1. amorphous In-Ga-Zn oxide (In:Ga:Zn = 1:4:1), O atom (neighbours Ga at 1.88 Å (which has 4 O), Ga at 1.95 Å (5 O), Ga at 1.96 Å (4 O); 3.83 Å from the defect) at an O vacancy holding one H (charge +1; as H on metal; the missing O was bonded to 2 Ga and 1 Zn; nearest metals Ga at 1.7 Å, Ga at 2.2 Å, Zn at 2.7 Å, Ga at 2.9 Å and Ga at 3.5 Å): r²SCAN (remark: such values missed their lab check; a learned potential made the glass) NQCC C_Q for ¹⁷O 5.32 MHz, electric-field-gradient (EFG) asymmetry η 0.39
2. a-InGaZnO (In:Ga:Zn = 2:1:3), O atom (bonded to 1 In, 1 Ga and 1 Zn at 1.83 to 2.14 Å), defect-free, quenched sample 4: r²SCAN (remark: such values missed their lab check; a learned potential made the glass; the sign means little, as η is near 1) NQCC C_Q for ¹⁷O 3.97 MHz, electric-field-gradient (EFG) asymmetry η 0.96
3. a-InGaZnO (In:Ga:Zn = 2:1:2), O atom (bonded to 1 In, 1 Ga and 1 Zn; to 2 In and 1 Ga without the defect; 2.50 Å from the defect) at interstitial H (charge -1; as a hydroxyl; nearest metals Zn at 2.3 Å, Zn at 2.4 Å, In at 2.4 Å, Zn at 2.5 Å and Ga at 3.3 Å): LAK on r2SCAN geometries (remark: such values missed their lab check; a learned potential made the glass; it may ionize in a larger cell; metals trap two of the electrons, and in HSE06 such forms are almost never as stable as charge +1) NQCC C_Q for ¹⁷O 4.18 MHz
4. a-InZnO (In:Zn = 1:5), O atom (bonded to 4 Zn; 3.04 Å from the defect) at an O vacancy (charge 0; the missing O was bonded to 2 In and 2 Zn; nearest metals Zn at 1.7 Å, In at 1.9 Å, In at 2.3 Å, Zn at 2.3 Å and Zn at 2.9 Å): LAK on r2SCAN geometries (remark: such values missed their lab check; a learned potential made the glass; it may ionize in a larger cell) NQCC C_Q for ¹⁷O 4.91 MHz
5. amorphous In-Ga-Zn oxide (In:Ga:Zn = 5:1:3), O atom (bonded to 3 In and 1 Zn at 1.99 to 2.35 Å), defect-free, quenched sample 6: HSE06 on r2SCAN geometries (remark: such values missed their lab check; a learned potential made the glass) NQCC C_Q for ¹⁷O 3.10 MHz
6. amorphous Ga-Zn oxide (Ga:Zn = 5:1), O atom (bonded to 3 Ga; 3.06 Å from the defect) at interstitial H (charge +1; as a hydroxyl; nearest metals Ga at 2.5 Å, Ga at 2.6 Å, Ga at 3.1 Å, Ga at 3.4 Å and Ga at 3.5 Å): HSE06 on r2SCAN geometries (remark: such values missed their lab check; a learned potential made the glass) NQCC C_Q for ¹⁷O 5.05 MHz
7. a-InZnO (In:Zn = 5:1), O atom (bonded to 4 In; 2.88 Å from the defect) at an O vacancy holding two H (charge 0; as two H on metals; the missing O was bonded to 3 In; nearest metals In at 2.0 Å, In at 2.1 Å, In at 2.2 Å, In at 3.3 Å and Zn at 3.3 Å): r²SCAN (remark: such values missed their lab check; a learned potential made the glass) NQCC C_Q for ¹⁷O -3.25 MHz, electric-field-gradient (EFG) asymmetry η 0.57
8. InGaZnO<sub>4</sub> (amorphous, low density, 4.75 g/cm³), O atom (neighbours Ga at 1.80 Å (which has 4 O), Ga at 1.86 Å (4 O), Ga at 2.27 Å (4 O); 2.59 Å from the defect) at an O vacancy (charge 0; the missing O was bonded to 2 In and 1 Ga; nearest metals Ga at 1.4 Å, In at 2.0 Å, In at 2.0 Å, Ga at 3.1 Å and Zn at 3.1 Å): LAK on r2SCAN geometries (remark: such values missed their lab check; a learned potential made the glass) NQCC C_Q for ¹⁷O 5.17 MHz, electric-field-gradient (EFG) asymmetry η 0.46
9. a-InGaO (In:Ga = 1:5), O atom (bonded to 2 In and 1 Ga; 3.56 Å from the defect) at an O vacancy holding one H (charge +1; as H on metal; the missing O was bonded to 1 In and 2 Ga; nearest metals Ga at 1.6 Å, Ga at 2.0 Å, In at 2.5 Å, Ga at 3.3 Å and Ga at 3.6 Å): HSE06 on r2SCAN geometries (remark: such values missed their lab check; a learned potential made the glass) NQCC C_Q for ¹⁷O 6.44 MHz
10. a-InGaZnO (In:Ga:Zn = 10:1:1), O atom (bonded to 2 In, 1 Ga and 1 Zn; 3.29 Å from the defect) at an O vacancy holding one H (charge +1; as H on metal; the missing O was bonded to 3 In and 1 Ga; nearest metals Ga at 1.8 Å, In at 2.2 Å, In at 2.5 Å, In at 2.8 Å and In at 3.6 Å): LAK on r2SCAN geometries (remark: such values missed their lab check; a learned potential made the glass; the structure isn't a minimum in HSE06) NQCC C_Q for ¹⁷O 1.61 MHz
11. a-InGaZnO (In:Ga:Zn = 1:2:1), O atom (bonded to 2 In and 2 Zn at 2.00 to 2.33 Å), defect-free, quenched sample 6: HSE06 on r2SCAN geometries (remark: such values missed their lab check; a learned potential made the glass) NQCC C_Q for ¹⁷O 1.81 MHz
12. a-InGaZnO (In:Ga:Zn = 3:2:1), O atom (of a hydroxyl; neighbours Zn at 2.03 Å (which has 4 O), In at 2.23 Å (5 O), In at 2.24 Å (6 O); H at 0.969 Å; 0.97 Å from the defect) at interstitial H (charge +1; as a hydroxyl; nearest metals Zn at 2.3 Å, In at 2.4 Å, In at 2.6 Å, In at 2.7 Å and In at 3.5 Å): LAK on r2SCAN geometries (remark: such values missed their lab check; a learned potential made the glass) NQCC C_Q for ¹⁷O -5.76 MHz, electric-field-gradient (EFG) asymmetry η 0.39
13. a-GaZnO (Ga:Zn = 1:5), O atom (bonded to 1 Ga and 3 Zn; 2.91 Å from the defect) (the lower in coupling of 2 such) at interstitial H (charge -1; as a hydroxyl; nearest metals Ga at 2.2 Å, Ga at 2.5 Å, Zn at 2.6 Å, Zn at 2.6 Å and Zn at 2.9 Å): r²SCAN (remark: such values missed their lab check; a learned potential made the glass; it may ionize in a larger cell; metals trap two of the electrons, and in HSE06 such forms are almost never as stable as charge +1) NQCC C_Q for ¹⁷O -3.72 MHz, electric-field-gradient (EFG) asymmetry η 0.31
14. a-InZnO (In:Zn = 1:2), O atom (bonded to 2 In and 2 Zn; 3.29 Å from the defect) at an O vacancy holding one H (charge +1; as H on metal; the missing O was bonded to 4 Zn; nearest metals Zn at 1.8 Å, Zn at 1.8 Å, Zn at 2.0 Å, Zn at 2.4 Å and Zn at 3.1 Å): LAK on r2SCAN geometries (remark: such values missed their lab check; a learned potential made the glass) NQCC C_Q for ¹⁷O 1.26 MHz
15. a-GaZnO (Ga:Zn = 2:1), O atom (bonded to 2 Ga and 1 Zn; to 1 Ga and 2 Zn without the defect; 1.83 Å from the defect) at an O vacancy holding one H (charge -1; as H on metal; the missing O was bonded to 2 Ga and 1 Zn; nearest metals Zn at 1.8 Å, Ga at 1.8 Å, Ga at 2.4 Å, Ga at 3.0 Å and Ga at 3.2 Å): HSE06 on r2SCAN geometries (remark: such values missed their lab check; a learned potential made the glass; it may ionize in a larger cell; metals trap two of the electrons) NQCC C_Q for ¹⁷O 3.32 MHz
16. a-InZnO (In:Zn = 2:1), O atom (bonded to 3 In; 2.56 Å from the defect) at an O vacancy holding two H (charge +2; as one H on metal and a hydroxyl; the missing O was bonded to 4 In; nearest metals In at 1.9 Å, In at 2.0 Å, In at 2.4 Å, In at 2.6 Å and In at 3.3 Å): HSE06 on r2SCAN geometries (remark: such values missed their lab check; a learned potential made the glass; includes a lasting rearrangement of the glass) NQCC C_Q for ¹⁷O 4.91 MHz